Calculated properties

Crystal & Space group & Functional & Threshold energy for direct absorption of 1 per micrometer [eV] & Calculated optical absorption onset relative to E_g [eV] & Threshold energy for direct absorption of 10 per micrometer [eV] & Direct contribution to the absorption coefficient at 589 nm [per μm] & Photovoltaic efficiency limit of a 0.5 μm film from direct optical transitions [%] \\
\hline
trigonal Ca2(OH)2BrCl & No. 156 & r2SCAN shifted to the HSE06 gap & 5.91 & 0.11 & 6.96 & 0.00 & 0.0 \\
monoclinic Cs3Mg2PaS6 & No. 12 & r2SCAN+rVV10 shifted to the HSE06 gap & 3.56 & 0.21 & 3.71 & 0.00 & 1.3 \\
C12H14N2O2S2 & P-1 & r2SCAN+rVV10 shifted to the HSE06 gap & 3.71 & 0.01 & 3.75 & 0.00 & 0.5 \\
hexagonal Ba3ZnTiWO9 & No. 186 & r2SCAN shifted to the HSE06 gap & 4.64 & 0.23 & 4.93 & 0.00 & 0.0 \\
triclinic C15H11ClO2 & No. 2 & r2SCAN+rVV10 shifted to the HSE06 gap & 3.75 & 0.09 & 4.00 & 0.00 & 0.4 \\
trigonal FrCu3S2 & No. 164 & r2SCAN+rVV10 shifted to the HSE06 gap & 2.86 & 0.21 & 3.02 & 0.00 & 5.7 \\
monoclinic C12H10N2NiO4 & No. 15 & r2SCAN+rVV10 shifted to the HSE06 gap & 4.69 & 0.50 & 4.82 & 0.00 & 0.0 \\
monoclinic RbSbO2 & No. 15 & r2SCAN shifted to the HSE06 gap & 3.46 & 0.25 & 4.53 & 0.00 & 1.5 \\
SrNiF4 & P21/c & r2SCAN+U shifted to the HSE06 gap & 6.42 & 0.05 & 6.96 & 0.00 & 0.0 \\
rhombohedral Ba2SrB6O12 & No. 167 & r2SCAN shifted to the HSE06 gap & 7.11 & 0.61 & 8.43 & 0.00 & 0.0 \\
monoclinic C6H6N4O & No. 14 & r2SCAN+rVV10 shifted to the HSE06 gap & 2.91 & 0.00 & 3.02 & 0.00 & 5.7 \\
monoclinic C10H4N2S4 & No. 14 & r2SCAN+rVV10 shifted to the HSE06 gap & 3.06 & 0.00 & 3.06 & 0.00 & 3.3 \\